V_O with added F near the a-Al2O3/a-In3GaZn2O8 interface, at a depth of 6.7 Å in amorphous In3GaZn2O8 from interface 2 by HSE (remark: one site in one model; the defect moves or rebonds away from this site; a lower structure may be missing; includes a wider rearrangement of the stack; its depth differs with its charge; not checked against measurements) -> binding energy of F relative to interstitial F at 5.9 Å into the amorphous In3GaZn2O8, positive for bound, EF at the a-In3GaZn2O8 VBM 0.42 eV, Eb(F) referenced to F interstitial 5.9 Å inside a-In3GaZn2O8, bound > 0, EF = midgap of a-In3GaZn2O8 0.42 eV, binding energy relative to interstitial F 5.9 Å into amorphous In3GaZn2O8, bound positive, Fermi level at the amorphous In3GaZn2O8 conduction band edge 0.42 eV